DFT results

We ran r2SCAN on SrMg2Au2Ge2 (space group R-3m) and found that its bare Drude plasma energy is 4.77 eV, its lowest bare plasma energy over all polarisations is 3.31 eV, its lowest plasmon energy is 12.89 eV, its solar absorptance of an opaque sample is 51 %, its visible transmittance T_vis at a film thickness of 10 nm is 39 % and its hyperbolic bandwidth is 0.00 eV.
We ran r2SCAN on monoclinic Pt₂Pd₃Mn₂ (space group C2/m) and found that its magnetic moment is 0.0 μ_B/atom.